Y5Ag2Bi in No. 140 by r²SCAN -> avg. Bader vol. (Y) 20.1 Å^3, avg. Bader vol. (Ag) 35.1 Å^3, avg. Bader vol. (Bi) 45.7 Å^3
Ru2ZrAl in P4/mmm by r²SCAN -> avg. Bader vol. (Ru) 21.0 Å^3, avg. Bader vol. (Zr) 11.9 Å^3, avg. Bader vol. (Al) 7.1 Å^3